The reaction Ge-H* + GaMe3 → Ge-GaMe2* + CH4 (ligand exchange on a hydrogen-ended surface) on dimerized Ge(100)-(2×1), θ(H) = 1 ML, one H on every dimer atom (in-plane supercell area 1.28 nm²) was studied in transition-state theory on ωB97M-V//r²SCAN+rVV10 with a CCSD(T) cluster correction (remark: not checked against measurements), where its decadic logarithm of the rate per available site in 1/s, from the gas phase over the barrier, at 1 Torr and 100 °C equals -8.3, its decadic logarithm of the rate per available site in 1/s, from the gas phase over the barrier, at 1 Torr and 200 °C equals -6.5, its decadic logarithm of the rate per available site in 1/s, from the gas phase over the barrier, at 1 Torr and 300 °C equals -5.3, its decadic logarithm of the rate per available site in 1/s, from the gas phase over the barrier, at 1 Torr and 400 °C equals -4.4, its log k (base 10, s⁻¹) referenced to the adsorbed state, T = 100 °C equals -2.8 and its log k (base 10, s⁻¹) referenced to the adsorbed state, T = 200 °C equals 0.5.

K on Al's site in wurtzite AlN (P63mc) (net spin 1 μB at charge +1 and 0 μB at charge 0) was studied in DFT (r2SCAN) (remark: the spin is unsure; may be a broken-symmetry spin state; this method missed its lab check), where its (0/+) donor level above the valence band equals 0.66 eV and its (0/+) donor level below the conduction band equals 4.25 eV.

Within RPBE//r²SCAN+rVV10, the reaction Al-O-H* + InMe3 → Al-O-InMe2* + CH4 (next cycle's ligand exchange; following O-H* + AlMe3 → O-AlMe2* + CH4 and then O-AlMe2* + H2O → O-AlMe(OH)* + CH4 and then O-AlMe(OH)* + H2O → O-Al(OH)2* + CH4; the grafted Al is bonded to one O and one OH of the surface) on SiO2(101) (α-cristobalite, 4.9 single silanols/nm²) (A_cell = 1.63 nm²) (remark: r2SCAN+rVV10 missed its lab check on barriers; the reference surface relaxed to a lower form; the starting fragment isn't quite the equation's) is found to have a ΔE‡ relative to the adsorbed reactants of 0.46 eV, a transition-state energy relative to the separated reactants of 0.22 eV and a back-reaction barrier from the surface-bound products of 1.76 eV.

the homogeneous gas-phase protolytic reaction between GeCl4 and PH3 producing GeCl3PH2 and HCl was studied in transition-state theory with Eckart tunneling on PW6B95-D3(BJ)//ωB97X-D3(BJ) (remark: the same calculation in ωB97M-V missed its lab check on rates), where its log10(k∞/cm³ molecule⁻¹ s⁻¹) at 100 °C equals -32.5, its log10(k∞/cm³ molecule⁻¹ s⁻¹) at 200 °C equals -28.4, its log10(k∞/cm³ molecule⁻¹ s⁻¹) at 300 °C equals -25.6 and its log10(k∞/cm³ molecule⁻¹ s⁻¹) at 400 °C equals -23.6.

Within LAK on r²SCAN geometries, a Ga atom (neighbours O at 1.83, 1.97, 1.99, 2.00, 2.08 and 2.26 Å; nearest metal Ga at 2.83 Å; 2.69 Å from the defect) at interstitial H (charge +1; as a hydroxyl; nearest metals Ga at 2.4 Å, Ga at 2.6 Å, Ga at 2.7 Å, In at 2.8 Å and In at 2.9 Å) in amorphous In-Ga-O with In:Ga = 1:5 (remark: such values missed their lab check; a learned potential made the glass) is found to have a ⁷¹Ga quadrupolar coupling constant C_Q of 27.6 MHz and an EFG asymmetry parameter η of 0.74.

Within binary-encounter-Bethe (BEB) theory on G0W0 levels//ωB97X-D3(BJ), gaseous CHF=CH (name: 2-fluorovinyl radical) (remark: not checked against measurements) is found to have a Maxwellian EII rate coefficient at kT_e = 2 eV of 8.9e-17 m³/s, a Maxwellian EII rate coefficient at kT_e = 3 eV of 8e-16 m³/s, a Maxwellian EII rate coefficient at kT_e = 5 eV of 5.7e-15 m³/s and a Maxwellian EII rate coefficient at kT_e = 10 eV of 3.3e-14 m³/s.

Within r²SCAN-D4 on a saddle from the learned potential OrbMol-v2, the gas-phase ligand exchange Sc(acac)3 + AlH3 → ScH(acac)2 + AlH2(acac) (acac: acetylacetonate) (remark: not checked against measurements; DFT didn't confirm this saddle) is found to have an electronic energy change from the separated reactants to the transition structure on the singlet potential energy surface of -32.8 kJ mol⁻¹.

An O atom (bonded to 1 In and 2 Zn; to 2 In and 2 Zn without the defect; 2.64 Å from the defect) at an O vacancy holding one H (charge +1; as H on metal; the missing O was bonded to 3 In and 1 Zn; nearest metals In at 2.1 Å, Zn at 2.4 Å, In at 2.6 Å, In at 2.7 Å and In at 3.0 Å) in amorphous In-Zn-O with In:Zn = 2:1 was studied in HSE06 on r²SCAN geometries (remark: such values missed their lab check; a learned potential made the glass; includes a lasting rearrangement of the glass), where its C_Q (e²qQ/h) of ¹⁷O equals 3.61 MHz.

the gas-phase dissociative ionization e⁻ + NbCl5(py) → NbCl5⁺ + pyridine + 2 e⁻ (py: pyridine) was studied in B2GP-PLYP-D3(BJ)//ωB97X-D3(BJ) (remark: not checked against measurements), where its thermochemical threshold at 0 K equals 11.41 eV.

Zn replacing Hf near the interface of an amorphous HfO2 layer on amorphous In3GaZn2O8 (0.9 Å from interface 2 in a-HfO2, coordinated by 8 O) was studied in TASK (remark: one site in one model; the glass itself may hold the carrier; includes a wider rearrangement of the stack; involves a charge at which the stack's own anions bond to each other; not converged with the cell's size; the same calculation in HSE06 missed its lab check), where its (+2/0) charge transition level above the a-In3GaZn2O8 VBM equals 0.06 eV.

Within RPBE//rev-vdW-DF2, the reaction H2* → 2 H* on Al/Sc-terminated Al3Sc(111) precovered with 16.4 Al per nm² (slab cell with a surface area of 1.16 nm²) (remark: the surface itself rearranges) is found to have a reverse reaction barrier with respect to separately adsorbed products of 1.47 eV.

Within RPBE, fcc Cu Σ5(310)[001] STGB (Ge on a host site at the boundary) (0 K tensile test normal to the grain boundary with no lateral cell relaxation, one Ge atom for every 0.20 nm² of boundary, 40-site bicrystal model measuring 3.6 Å in its narrowest direction with a boundary every 12 Å) (remark: not checked against measurements; usually a few % past an instability) is found to have a peak normal stress σ_max in an ab initio tensile test of 10.3 GPa.

Within r²SCAN+rVV10 with HSE06 band edges, Pb replacing Cd (PbCd) in CdTe (cadmium telluride) (remark: spin-orbit coupling matters here, and is left out) is found to have a (0/+) donor level above the valence band of 0.53 eV and a (0/+) donor level below the conduction band of 1.04 eV.

Within LDA on r²SCAN+rVV10 geometries, t-PbZr0.5Ti0.5O3(001) (space group P4mm) between Rh-terminated RhAl(001) electrodes in short circuit (16 cation planes thick, ending in (Zr,Ti)O2 below and PbO above, ordered alloy, CsCl-type RhAl strained to fit the film, abrupt single-domain model, polarized toward the top interface) (remark: not checked against measurements; the electrode is strained by up to 5.2%) is found to have an out-of-plane E-field in the film (negative if depolarizing) of -1.4 MV/cm.

CH3OH* → CH2OH* + H* on Ru(10-15) with 2.4 Me-amd per nm² (1.69 nm² cell, Me-amd: N,N'-dimethylacetamidinate) was studied in RPBE//rev-vdW-DF2 (remark: any barrier to entering the layer is left out), where its ETS − E(gas-phase reactant) equals 1.10 eV.

H3PO4 attack on a SiF3-N(CH3)SiH3 cluster representing SiCN with Si–N bond rupture in aqueous medium (3 added explicit waters, c(etchant) = 1 mol/L, associative path instead of the lowest path located) was studied in LC-ωPBE-D3(BJ)/SMD//B3LYP-D4 (remark: this method missed its lab check; rough, as a constrained structure stands in for a saddle; ωB97M-V's Si-N barriers are far below those from measured etch rates), where its activation free energy at 25 °C (largest rise from the reactants or any earlier minimum) equals 53.7 kJ mol⁻¹.

Within hybrid DFT (HSE06), Ge replacing La neighboring a H interstitial defect (Ge_La–H_i) in hexagonal lanthana (P-3m1, no. 164) (charge +1, spin 1/2, about Cs symmetry, nucleus: La with 7 O at 2.34 to 2.68 Å, 3.46 Å from the atom with the most spin, mean of 2 alike) (remark: this charge is never the stable one; the isotropic part lacks core polarization) is found to have a smallest-magnitude principal value of the ¹³⁹La hyperfine tensor of 15.6 MHz, an intermediate-magnitude principal value of the ¹³⁹La hyperfine tensor of 16.0 MHz and a principal ¹³⁹La hyperfine coupling of largest magnitude of 18.4 MHz.

Within optB88-vdW//rev-vdW-DF2, the reaction MoHF4* + H* → MoF4* + H2* on Mo(110) (remark: the same calculation in rev-vdW-DF2 missed its lab check; only an estimate, as no saddle converged) is found to have an activation energy relative to the separately adsorbed reactants of 0.47 eV.

diffusion of the substitutional Mo–Al-vacancy pair along the Σ3 (112)[1-10] STGB of CsCl-type IrAl was studied in DFT (PBEsol) (remark: not checked against measurements; not relaxed in its magnetic state), where its activation energy for migration along [1-10] equals 3.00 eV.

Vacancy-mediated migration of Ag in Ti3SiC2 (titanium silicocarbide) (P63/mmc, no. 194) (occupying the Si lattice site, associated with a missing Si atom) was studied in DFT (r2SCAN), where its QB(Ag, TS) from Bader charge analysis equals -1.08 e, its transition-state silver magnetic moment equals 0 μB, its V_rel (saddle point) equals 8.8 Å³, its nearest silver-silicon distance at the transition state equals 2.45 Å and its nearest silver-titanium distance at the transition state equals 2.63 Å.

Within DFT (r2SCAN), Si3Ge (P-4m2) with V on 2.08% of the Si sites (7.5×10²⁰ cm⁻³) (ordered alloy, periodic array of neutral dopants, site beside 2 Si and 2 Ge, at the undoped r2SCAN lattice, site symmetry mm2) (remark: not checked against measurements; another form is close in energy, and other methods may prefer it) is found to have an average first-shell distance around vanadium of 2.447 Å, a minimum nearest-neighbour distance of V of 2.438 Å, a maximum V–ligand bond length of 2.457 Å, a distance of V from the ideal lattice position of 0.05 Å, a net magnetic moment per dopant of 1.03 μB and an average distance from the original host atom to its nearest neighbors before substitution of 2.379 Å.

Within hybrid DFT (HSE06), a Cr interstitial defect (Cr_i) in anatase titania (lowest-energy structure on the migration pathway) (remark: a rival form or path lies close; the supercell may bias an open shell's anisotropy; not checked against measurements) is found to have a lowest principal value of the defect elastic dipole, q = +3, Fermi energy at the valence-band maximum (expansion positive) of 12.3 eV, a P2 (principal elastic dipole components ordered P1 ≤ P2 ≤ P3, positive = expansive), q = +3, EF = E_VBM of 18.7 eV and a P_max(q = +3, EF = E_VBM), largest eigenvalue of the elastic dipole tensor (positive = expansion) of 18.7 eV.

3C-SiC (F-43m) containing 1.5×10²¹ cm⁻³ of substitutional Tl_C (3.12% of the C sublattice) (regularly spaced neutral dopants, constrained to the pristine r2SCAN cell, no SO coupling) was studied in HSE06 on r²SCAN geometries (remark: not checked against measurements), where its v/v0 of the valence band, unfolded, at the energy one hole per dopant would reach equals 0.94, its spectral weight retained by the unfolded valence band at the level one hole per dopant would reach equals 69 %, its thallium share of the valence band at the level one hole per dopant would reach equals 0.8 % and its replaced-atom fraction of the undoped host valence band at the level that one hole per dopant would reach equals 2.3 %.

the wet-chemical step in which aqueous OH⁻ breaks the Si-Cl bond on post-halogen-etch silicon (modeled as the cluster Si(SiH3)3-Cl) (reactants plus 2 explicit H2O, etchant conc. 1 M, direct non-adduct route) was studied in LC-ωPBE-D3(BJ)/SMD//B3LYP-D4 (remark: this method missed its lab check; rough, as its top isn't a saddle), where its activation free energy at 25 °C (largest rise from the reactants or any earlier minimum) equals 36.9 kJ mol⁻¹ and its log10 of the reaction rate per bond in 1/s from the Eyring equation at 25 °C with 1 M etchant equals 6.3.

Within HSE06 ΔSCF on r²SCAN+rVV10 geometries, a Cl atom (in Cl5Si2; bonded to Si; one of 5 alike) of the adsorbed product of the step O-H* + Si2Cl6 → O-Si(SiCl3)Cl2* + HCl (SiCl3 = trichlorosilyl) on hydroxylated rutile SnO2(110) (OH_t 4.7 nm⁻², OH_br 4.7 nm⁻²) (surface concentration Γ = 0.78 nm⁻²) (remark: its lab check passed, but had no case like this; the product may have lower forms) is found to have a Cl 2p3/2 binding energy (referenced to the vacuum level of the adsorbate-free surface, calibrated to one measured line) of 205.28 eV.

Interstitial N in Zn2SnO4 (P4122) was studied in r²SCAN with HSE06 band edges (remark: a lower state may be missing; a charge may not be stable; the host's gap may be too narrow), where its (-/0) acceptor level above the valence band equals 3.22 eV and its (-/0) acceptor level below the conduction band equals 0.05 eV.

Within hybrid DFT (HSE06), oxygen-vacancy–chlorine complex near the interface of an amorphous HfO2 film on amorphous SiO2 (a-HfO2 side of interface 1, d = 2.7 Å) (remark: one site in one model) is found to have a total spin magnetic moment (q = -2) of 1 μB, a d_min of the Cl atom (bond to Hf, q = -2) of 2.557 Å, a net atomic charge on the Cl atom from IAO population analysis, charge state -2 of -0.23 e and a Hirshfeld spin moment of the Hf atom carrying the most spin, charge state -2 of 0.36 μB.

An ordered monolayer of the amine C10H6F17N (R-NH2 → RNH2*, R = 1H,1H,2H,2H-perfluorodecyl) on Ni(111) (clean surface) (areal density 2.75 nm⁻², 1-molecule supercell) was studied in rev-vdW-DF2 (remark: not checked against measurements), where its SAM formation energy per molecule vs the unfunctionalized surface and gas-phase precursor (negative if exothermic) equals -1.72 eV, its areal reaction energy ΔE/A (uncoated surface and gas as reference, ΔE < 0 favorable) equals -4.7 eV/nm² and its work function of the surface without the monolayer equals 5.36 eV.

A surface O atom (bonded to 2 Zn, and to Hf of the adsorbate; accepting an H bond from O; 1.7 Å below the adsorbate-free surface's top heavy atom) beside the adsorbed product of the step O-H* + O-Hf(NMe2)3* → (O)2Hf(NMe2)2* + HNMe2 (earlier: Hf(NMe2)4 binds at O-H and loses NMe2 as HNMe2) on a-InGaZnO4 with OH coverage of 6.9 nm⁻² (surface concentration Γ = 0.86 nm⁻²) was studied in r²SCAN ΔSCF on r²SCAN+rVV10 geometries (remark: its lab check passed, but had no case like this; one small patch, and a learned potential made the glass; the surface is metastable, as it has a lower form; the product may have lower forms), where its O 1s binding energy (referenced to the vacuum level of the adsorbate-free surface, calibrated to one measured line) equals 534.36 eV, its O 1s binding energy shift relative to the substrate peak equals -0.18 eV, its O 1s BE shift from the substrate line (initial-state part only) equals -0.31 eV and its final-state term of ΔEB(O 1s) relative to the substrate peak equals 0.13 eV.

Within DFT (r2SCAN), F bound to the Al vacancy in Ta2AlC (P63/mmc, no. 194) (F adjacent to 2 Al and 2 Ta) (remark: not checked against measurements) is found to have a binding energy Eb between the vacancy and the F interstitial (zero-point vibrations omitted, positive if binding is favourable) of 1.16 eV and a binding energy Eb between the vacancy and the F interstitial (zero-point vibrations included, positive if binding is favourable) of 1.15 eV.

Within r²SCAN ΔSCF, an In atom (neighbours O at 2.14, 2.16, 2.19, 2.24, 2.29 and 2.56 Å; nearest metal Ga at 2.91 Å) in In-Ga-Zn oxide (amorphous, 2:3:1 metal atomic ratio) (quenched, defect-free, sample ID 5) (remark: not checked against measurements; a learned potential made the glass) is found to have an In 3d core-level shift (CLS) from the mean In binding energy in the pristine film of 0.09 eV.

an interstitial Nb impurity in hydrogenated silicon nitride dielectric (amorphous SiN:H, [H] = 20 at.%) (averaged over cells with only the lowest-energy site of each counted) was studied in r²SCAN+rVV10 on r²SCAN geometries (remark: not checked against measurements; the glass is a bond-switching model; the guest binds to a flaw of the glass in some cells; inside a band), where its (3+/4+) transition level above the valence band equals -0.29 eV.